Calculated properties

ScRhGe [Pnma]; PBEsol; V/N: 16.3 Å3/atom